{"compound": "Fe2PtPd", "space_group": "Cmmm", "system": "at 6 GPa", "method": "DFT-r2SCAN", "density of states within about 0.2 eV of the Fermi energy [states/eV per atom]": 0.565, "avg. Fermi velocity vF [10⁵ m/s]": 4.942, "spin polarization near the Fermi level [%]": -49.44, "largest on-site spin moment [μB]": 3.136}
{"compound": "ordered ZrGa1.5Al1.5", "space_group": "I-4m2", "system": "(001) plane strained biaxially by +0.8%", "method": "DFT-PBE", "density of states within about 0.2 eV of the Fermi energy [states/eV per atom]": 0.266}
{"compound": "HfZrCN", "space_group": "P4/mmm", "system": "at 4.5 GPa", "method": "BLYP", "density of states within about 0.2 eV of the Fermi energy [states/eV per atom]": 0.246, "avg. Fermi velocity vF [10⁵ m/s]": 8.253}
{"compound": "C2 Ta1 Zr1", "space_group": "P4/mmm", "method": "RPBE", "density of states within about 0.2 eV of the Fermi energy [states/eV per atom]": 0.281, "avg. Fermi velocity vF [10⁵ m/s]": 7.589}
{"compound": "Ba2 O6 Ru1 V1", "space_group": "P4/mmm", "method": "DFT-r2SCAN", "density of states within about 0.2 eV of the Fermi energy [states/eV per atom]": 0.242, "largest on-site spin moment [μB]": 1.070}
{"compound": "Ge1 Hf1 Pt4", "space_group": "P-6m2", "method": "DFT-PBEsol", "density of states within about 0.2 eV of the Fermi energy [states/eV per atom]": 0.505}
{"compound": "antiperovskite Fe3AlC", "method": "DFT-PBE", "density of states within about 0.2 eV of the Fermi energy [states/eV per atom]": 0.999, "spin polarization near the Fermi level [%]": -48.71, "largest on-site spin moment [μB]": 1.011}
{"compound": "ordered Ta0.5Nb0.5N", "space_group": "P-6m2", "method": "DFT-r2SCAN", "remark": "doubtful", "density of states within about 0.2 eV of the Fermi energy [states/eV per atom]": 0.044}
{"compound": "As1 Ga1 In1 N1", "space_group": "R3m", "system": "(0001) plane strained biaxially by +2.4%", "method": "DFT-PBE", "density of states within about 0.2 eV of the Fermi energy [states/eV per atom]": 0.252, "total energy per atom referenced to zero strain [meV/atom]": 5.560, "average in-plane stress (σxx + σyy)/2 (tensile > 0) [GPa]": 2.042}
{"compound": "Mo1 S4 Sn1", "space_group": "Cmmm", "method": "rSCAN", "density of states within about 0.2 eV of the Fermi energy [states/eV per atom]": 0.453}
{"compound": "PtNiCo3", "space_group": "P3m1", "system": "on the lattice of PtNiAl3", "method": "DFT-PBEsol", "remark": "doubtful: a control may not isolate what it is meant to, or may not be quite as described", "density of states within about 0.2 eV of the Fermi energy [states/eV per atom]": 1.432}
{"compound": "Co1 Fe1", "space_group": "R-3m", "method": "DFT-PBEsol", "density of states within about 0.2 eV of the Fermi energy [states/eV per atom]": 1.356, "avg. Fermi velocity vF [10⁵ m/s]": 2.676, "spin polarization near the Fermi level [%]": -19.28, "largest on-site spin moment [μB]": 2.237, "directionally averaged bare plasma frequency [eV]": 6.029, "ħω_p,ab [eV]": 6.178, "experiment": "Co1 Fe1 (Pm-3m): ordered moment 2.8 μB (for Fe, ordered alloy, approximate, neutron diffraction and magnetization)"}
{"compound": "Ge1 Pd2", "space_group": "P6_3/mmc", "system": "at 6 GPa", "method": "SCAN", "density of states within about 0.2 eV of the Fermi energy [states/eV per atom]": 0.470}
{"compound": "B1 W2", "space_group": "I4/mcm", "method": "DFT-r2SCAN", "density of states within about 0.2 eV of the Fermi energy [states/eV per atom]": 0.530}
{"compound": "Sc2TaNbSe6", "space_group": "R3", "system": "+2% biaxial strain in the (0001) plane", "method": "DFT-PBEsol", "density of states within about 0.2 eV of the Fermi energy [states/eV per atom]": 0.555}
{"compound": "Al4 Ti1 W1", "space_group": "F222", "method": "DFT-PBEsol", "density of states within about 0.2 eV of the Fermi energy [states/eV per atom]": 1.033, "spin polarization near the Fermi level [%]": 1.00, "largest on-site spin moment [μB]": 0.120}